## NbCu₇ [Fm3̄m]
DFT (PBEsol) results
bulk modulus: 160 GPa

## Ti₃MnFe₂ [P4/mmm]
PET-OMat-S (machine-learned potential) results
bulk modulus: 179 GPa

## Al₆Sb₅As [Cm]
PET-MAD-S 1.6 (machine-learned potential) results
bulk modulus: 53 GPa

## CoNiPt₂ [P6̄m2]
r2SCAN meta-GGA results
bulk modulus: 230 GPa

## CsMg2Zn2Bi3 [R-3m]
PET-MAD-S 1.6 (machine-learned potential) results
bulk modulus: 27 GPa

## PbTiAs₂O₈ [C2/m]
MACE-MPA-0 (machine-learned potential) results
bulk modulus: 52 GPa

## K₃RbZnP₂ [R3m]
PET-MAD-S 1.6 (machine-learned potential) results
bulk modulus: 18 GPa

## NiPt₂Cu₃ [Pmmm]
SevenNet-l3i5 (machine-learned potential) results
bulk modulus: 177 GPa

## PoPBr [P3m1]
rev-vdW-DF2 results
bulk modulus: 48 GPa

## Ru₆CoSi₇ [P4/mmm]
r2SCAN meta-GGA results
bulk modulus: 275 GPa

## TiCoP [F4̄3m]
DFT (PBEsol) results
bulk modulus: 201 GPa

## Ga₄Bi₃N [Pm3̄m]
r2SCAN meta-GGA results
bulk modulus: 60 GPa

## GaBP₂ [R3m], on the lattice of GaBAs2
DFT (PBEsol) results
bulk modulus: 58 GPa

## Nb3Mo3SiGe [R3]
DFT (PBEsol) results
bulk modulus: 228 GPa

## Ag₇Bi₃ [C2/m]
SevenNet-0 (machine-learned potential) results
bulk modulus: 50 GPa

## KLaS₂ [R3̄m]
DFT (PBEsol) results
bulk modulus: 40 GPa

## ordered Hf₀.₅Zr₀.₅Fe₂ [F4̄3m]
DFT (PBEsol) results
bulk modulus: 179 GPa

## HfZrIr2Co2Cd2 [P-4m2], on the lattice of HfZrIr2Co2In2
MACE-MPA-0 (machine-learned potential) results
bulk modulus: 157 GPa

## EuPd₅ [F4̄3m]
PET-OMat-S (machine-learned potential) results
bulk modulus: 110 GPa

## MgHf₅ [P6̄2m]
MACE-MPA-0 (machine-learned potential) results
bulk modulus: 105 GPa

## ordered CoNiGe₀.₅Si₀.₅ [P4mm]
SevenNet-l3i5 (machine-learned potential) results
bulk modulus: 198 GPa

## WNi2 [I4/mmm], on the lattice of NbNi2
HSE06 hybrid DFT results
bulk modulus: 208 GPa

## Hf₂FeIr₃ [Cmmm]
r2SCAN meta-GGA results
bulk modulus: 226 GPa

## pseudobrookite-type Al₂TiO₅
MACE-MPA-0 (machine-learned potential) results
bulk modulus: 177 GPa